First-principles data

Ga4Se2STe3 (Cm) by PBE+D3 (remark: doubtful: it includes the strain energy of another functional's geometry) -> ΔE_mix vs. Cm Ga4Se3Te3 and Cm Ga4S3Te3 -15.8 meV per atom